[r2SCAN] Y₃Sc₂InN₆ [Cm, no. 8], phosphorus at the nitrogen position (PN) (next to 2 In, 3 Sc and 1 Y), substitution level 1/12: substitution energy = 2.05 eV
[r2SCAN] TiTa2Nb5 [I4/mmm], Zr substituting for Ti, 1 in 4: density of states within about 0.4 eV of the Fermi level = 1.456 states/eV per atom
[HSE06] Hf₂Cr₃Ir [P6₃/mmc, no. 194], neutral vacant hafnium site (VHf), 36-site supercell, all Δμ = 0 relative to the elemental phases (remark: doubtful: it includes the strain energy of another functional's geometry): defect formation energy = 4.28 eV
[MS1] La₅YAs₆ [C2/m, no. 12], neutral yttrium self-interstitial (Yᵢ), 36-site supercell, all Δμ = 0 relative to the elemental phases (remark: doubtful: it includes the strain energy of another functional's geometry): defect formation energy = 2.37 eV
[HSE12] Au8Sn [I4/mmm], (001) surface, 6.1 Å film: work function = 4.73 eV
[PBEsol] Ni₂V₂O₇ [C2/c, no. 15] (remark: not the ground state): shear modulus (Hill average) = 32.52 GPa, Young's modulus (Hill average) = 87.80 GPa, highest zone-centre vibration of the computed cell = 919.8 cm⁻¹, largest spin moment on one atom = 1.477 μB, Poisson's ratio (Hill average) = 0.350, longitudinal speed of sound in a polycrystal = 6.004 km/s
[r2SCAN] rhombohedral Ni₃C, silicon at the carbon position (SiC), substitution level 1/8: density of states within about 0.4 eV of the Fermi level = 0.573 states/eV per atom
[PBEsol] ScFe₃ [R3̄m, no. 166]: density of states within about 0.4 eV of the Fermi level = 0.956 states/eV per atom, spin polarisation near the Fermi level = -2.57 %, shear modulus (Hill average) = 79.79 GPa, Young's modulus (Hill average) = 206.3 GPa, elastic constant C11 = 266.8 GPa, elastic constant C12 = 96.44 GPa
[HISS] In₃Ga₂P₂As₃ [Cm, no. 8], (010) facet, d_slab = 6.2 Å (remark: doubtful: it includes the strain energy of another functional's geometry): surface energy = 0.75 J/m²
[PBEsol+DMFT] PdBr₃ [C2/m, no. 12], 2D slab, 1-layer slab: largest lasting moment of a d shell in the paramagnet = 0.465 μB, largest instantaneous moment of a d shell = 1.050 μB
[PBEsol] MoMnAs [F-43m], (110) surface, 9.9 Å film (remark: doubtful): surface energy = 2.41 J/m²
[r2SCAN] TiTaCo₂Al₄ [P4mm, no. 99], neutral cobalt-on-aluminum antisite (CoAl) (next to 4 Co and 4 Ta), simulation box of 32 atoms: density of states within about 0.4 eV of the Fermi level = 0.640 states/eV per atom, spin polarisation near the Fermi level = 7.77 %, net spin moment of the cell = 4.395 μB, largest spin moment on one atom = 1.680 μB
[r2SCAN] Mg₄Zn₃O₇ [R3m, no. 160], silver at the magnesium position (AgMg) (site 3 of 4), 25% Ag-doped: net spin moment of the cell = 1 μB, largest spin moment on one atom = 0.374 μB
[PBEsol] Na2CdSiSe4 [I-4]: calculated band gap = 1.91 eV
[SevenNet-l3i5 (machine-learned potential)] IrPt₇Ni₂ [Cm, no. 8]: shear modulus (Hill average) = 66.52 GPa, Young's modulus (Hill average) = 175.3 GPa, highest zone-centre vibration of the computed cell = 207.1 cm⁻¹, energy of mixing from Ir4Ni and Pt4Ni in the R-3m structure = 31.63 meV/atom, Poisson's ratio (Hill average) = 0.318, longitudinal speed of sound in a polycrystal = 3.632 km/s
[optB88-vdW] Ga₇As₂Sb₅ [I4̄m2, no. 119], tellurium at the antimony position (TeSb) (site 3 of 3), substitution level 1/10 (remark: doubtful: it includes the strain energy of another functional's geometry): substitution energy = 0.10 eV
[HSE06+D3(BJ)] 1T-NbS₂, tantalum at the niobium position (TaNb), substitution level 1/9 (remark: doubtful: it includes the strain energy of another functional's geometry): substitution energy = -0.32 eV
[HSE06] Ru2PtNiAl4 [P4mm], Mn substituting for Ru (14-fold site), 1 in 8 (remark: doubtful): density of states within about 0.4 eV of the Fermi level = 0.251 states/eV per atom, net spin moment of the cell = 4.084 μB
[HSE06+D3] PtSe₂Br₂ [C2/m, no. 12], 2D slab, 1-layer slab: calculated smallest direct gap = 1.533 eV
[r2SCAN] L12 Fe3Pt [Pm-3m], Na substituting for Fe, 1 in 24: mean distance from the doped site to its 12 nearest neighbours = 2.736 Å, change in volume per atom = 1.491 %
[r2SCAN] Hf6MoAl [C2/m], neutral Hf-on-Al antisite, 32-atom cell: mean outward shift of the defect site's first shell of neighbours = 0.033 Å, largest shift of a host atom = 0.061 Å
[LDA] Au₃InAl [P2₁/m, no. 11], (100) facet, d_slab = 10.8 Å (remark: doubtful: the cells may differ in a second way, such as a distortion that only some of them made, so their differences needn't come from the stated change): density of states within about 0.2 eV of the Fermi level = 0.277 states/eV per atom
[HSE06] CuAgAl₂Te₄ [I4̄, no. 82]: elastic Debye temperature = 219.1 K
[HSE06] In₅GaP₆ [C2, no. 5], (100) facet, d_slab = 18.5 Å: calculated smallest direct gap = 1.748 eV